Simulation summary

We ran r²SCAN with HSE06 band edges on C on N's site in K3P6N11 (P4132) (site 8c at 0.2 0.2 0.2, in equilibrium with the phases into which the crystal would decompose) and found that its energy of defect formation with the Fermi level at the gap centre is 1.11 eV.
When interstitial Be diffusion in β-Si$_3$N$_4$ (P6$_3$/m) (+2 charge state) is calculated with hybrid DFT (HSE06), the migration barrier along [0 0 1] is 0.42 eV.
When shandite-type Rh$_3$Sn$_2$S$_2$(10$\bar{1}$1) (outermost layer a half-occupied layer of RhSn, subsurface S) is calculated with DFT (r2SCAN), the surface energy is 1.0 J/m².
When the (101) surface of NdCo2B2 (I4/mmm) (ending in B over Co) is calculated with DFT (r2SCAN), the mean tensile surface stress (τ$_{11}$ + τ$_{22}$)/2 is 1.0 N/m.